Compound, System, Method, Remark, Mean initial-state O 1s binding-energy shift (relative to the same atoms without the defect) [eV]
a-InGaZnO4 (cooling rate 3 K/ps), "10 non-hydroxyl O atoms (those within 4 Å of the defect) at interstitial H (charge -1; as a hydroxyl; nearest metals Ga at 2.4 Å, In at 2.4 Å, Zn at 2.4 Å, In at 2.7 Å and Ga at 3.4 Å)", r2SCAN, "not checked against measurements; a learned potential made the glass; metals trap two of the electrons, and in HSE06 such forms are almost never as stable as charge +1; includes a lasting rearrangement of the glass; without the cell's charged background, about 0.2 eV higher per unit of positive charge", -0.17